- Zn8SeTe7 [Cm], neutral F_i defect, 32-atom supercell, referenced to the pure elements: GGA-PBEsol energy of formation -1.79 eV
- CaMgAl4 [F-43m], neutral Mg_Al defect, 48-atom supercell, referenced to the pure elements: GGA-PBEsol (remark: doubtful) energy of formation 0.20 eV
- Ti3TaRu2 [P4/mmm], neutral V_Ti defect (8-fold site), 24-atom supercell, referenced to the pure elements: PET-OMat-S (machine-learned potential) energy of formation 3.79 eV
- MgCd2HgSe4 [Pmm2], neutral Cd-on-Hg antisite, 32-atom cell, from the pure elements: HSE06 hybrid DFT (remark: doubtful: it includes the strain energy of another functional's geometry) energy of formation -0.91 eV